Computed values

PtSeTe in P-3m1, no. 164 by vdW-DF (remark: doubtful: it includes the strain energy of another functional's geometry) => formation enthalpy -0.11 eV/atom
Pt2S6V in P-3m1, no. 164 by rev-vdW-DF2 => minimum optical phonon frequency ω_min at the Γ point (imaginary modes negative) 31.72 cm⁻¹
HfPt4Te10 in C2/m, no. 12, at 3 GPa by rev-vdW-DF2 => mean density of states in a window of roughly ±0.4 eV centred on E_F 0.403 states/eV per atom
HfS2SnTe2 in Imma, no. 74 by PET-MAD-S 1.6 (machine-learned potential) (remark: without LO-TO splitting) => ω_max(Γ) 292 cm⁻¹
MgZnSiAl2 in I4mm, +3% uniaxial strain along [110], other dimensions held by DFT-PBEsol => mean density of states in a window of roughly ±0.2 eV centred on E_F 0.333 states/eV per atom, E_strain 4.803 meV atom⁻¹, tension-positive uniaxial stress 2.932 GPa
GaLiPtTi in F-43m, no. 216, on the lattice of LiZrPtGa by DFT-HSE06 => ⟨d_NN⟩ 2.727 Å, mean Ti-site bond distance (CN = 8) 2.727 Å
ZrSi2 in Cmcm, +2.25% uniaxial strain along [100] by DFT-PBEsol => calculated band-gap energy 0.00 eV [expt.: unstrained ZrSi2 (Cmcm): band gap = 0 eV (metallic, no gap)]
Ge3Hf2SiTa6 in C2, no. 5 by PET-OMat-S (machine-learned potential) => formation enthalpy -0.42 eV/atom
MnNi7 in P4/mmm, no. 123 by DFT-PBEsol => magnetization M 0.36 μB/atom
In2MgTe4 in Ama2, no. 40 by DFT-PBEsol => calculated band-gap energy 0.51 eV
Se3V2 in P-31c, no. 163, on the lattice of Cr2Se3 by DFT-HSE06 => largest on-site spin moment 2.052 Bohr magnetons
Ge2TiV in Pmm2, no. 25, +3% biaxial strain in the (100) plane by PET-OMAD-S (machine-learned potential) => E_strain 17.66 meV atom⁻¹, average of the two in-plane principal stresses (tension taken as positive) 6.912 GPa